DFT results

- Al3Ir (space group P63/mmc), free-standing 1.6 nm diameter [2-1-10] nanowire, 56 atoms per repeat, as Al42Ir14: r2SCAN fraction of bulk bonds broken in the ideal cut (bond cutoff 3.06 Å) 15 %, fraction of atoms with CN < CN_bulk in the ideal bulk-truncated structure 52 %
- ScAl (space group Pm-3m), free-standing 1.32 nm diameter [100] nanowire, 24 atoms per repeat, as Al12Sc12: r2SCAN fraction of bulk bonds broken in the ideal cut (bond cutoff 3.51 Å) 22 %, fraction of atoms with CN < CN_bulk in the ideal bulk-truncated structure 67 %
- Ta (space group Im-3m, #229), freestanding [111]-oriented nanowire, 1.97 nm in diameter,, 48 atoms per repeat: r2SCAN fraction of bulk bonds broken in the ideal cut (bond cutoff 3.44 Å) 14 %, fraction of atoms with CN < CN_bulk in the ideal bulk-truncated structure 44 %
- Ta2N (space group P-3m1), free-standing 0.81 nm diameter [2-1-10] nanowire, 12 atoms per repeat, as Ta8N4: r2SCAN fraction of bulk bonds broken in the ideal cut (bond cutoff 2.61 Å) 21 %, fraction of atoms with CN < CN_bulk in the ideal bulk-truncated structure 58 %
- Cu3Al (space group Pmmn, #59), freestanding [001]-oriented nanowire, 0.49 nm in diameter,, with the a axis shorter than b, 7 atoms per repeat, as Al2Cu5: r2SCAN fraction of bulk bonds broken in the ideal cut (bond cutoff 3.08 Å) 50 %, fraction of atoms with CN < CN_bulk in the ideal bulk-truncated structure 100 %